| crystal | system | theory | remark | result |
|---|---|---|---|---|
| Si3Ge in the P-4m2 structure with 6.25% substitution of Ge by Pb (7.5×10²⁰ cm⁻³) | chemically ordered alloy, periodic neutral impurities, r2SCAN lattice of the undoped host, spin-orbit coupling neglected | HSE06 on r2SCAN geometries | not checked against measurements | number of free carriers per dopant atom in the host bands 0.00; theoretical undoped band-gap energy Eg0 0.908 eV; energy separation of filled and empty bands in the doped crystal at the calculated k-points 0.807 eV |
| heavily O-doped 4H-SiC (P6_3mc) with 2.78% substitution on the C sublattice (1.3×10²¹ cm⁻³) | ordered neutral k-site dopants, 4 Si neighbors, undoped-host lattice (r2SCAN), site sym. m, w/o SOC | LAK on r2SCAN geometries | not checked against measurements; another form is close in energy, and other methods may prefer it; one dopant per cell can't show mixed charge states | number of free carriers per dopant atom in the host bands 0.00 |
| Si (Fd-3m) with O on 1.56% of the Si sites (7.7×10²⁰ cm⁻³) | periodic array of neutral dopants, at the undoped r2SCAN lattice, site symmetry mm2, no spin-orbit coupling | TASK on r2SCAN geometries | not checked against measurements; one dopant per cell can't show mixed charge states | number of free carriers per dopant atom in the host bands 0.00 |
| InSb (F-43m) at a substitutional Al doping level of 4.5×10²⁰ cm⁻³ (In-site dopant fraction x = 3.12%) | neutral dopant repeated periodically, cell clamped at the dopant-free r2SCAN+rVV10 lattice, SO coupling ignored | r2SCAN | not checked against measurements | number of free carriers per dopant atom in the host bands 0.00 |
| ZnTe (F-43m) at a substitutional Ga doping level of 2.8×10²⁰ cm⁻³ (Zn-site dopant fraction x = 1.56%) | neutral dopant repeated periodically, cell clamped at the dopant-free r2SCAN+rVV10 lattice, SO coupling ignored | LAK on r2SCAN geometries | not checked against measurements; one dopant per cell can't show mixed charge states | number of free carriers per dopant atom in the host bands 0.00 |
| AlN (P63mc) with B on 2.78% of the Al sites (1.3×10²¹ cm⁻³) | periodic array of neutral dopants, at the undoped r2SCAN lattice, no spin-orbit coupling | LAK on r2SCAN geometries | not checked against measurements | number of free carriers per dopant atom in the host bands 0.00 |
| ZnO (P63mc) with Cd on 1.39% of the Zn sites (5.9×10²⁰ cm⁻³) | periodic array of neutral dopants, at the undoped r2SCAN lattice, no spin-orbit coupling | r2SCAN | not checked against measurements | number of free carriers per dopant atom in the host bands 0.00 |
| InP (F-43m) at a substitutional Y doping level of 3.1×10²⁰ cm⁻³ (In-site dopant fraction x = 1.56%) | neutral dopant repeated periodically, cell clamped at the dopant-free r2SCAN+rVV10 lattice, SO coupling ignored | TASK on r2SCAN geometries | not checked against measurements | number of free carriers per dopant atom in the host bands 0.00 |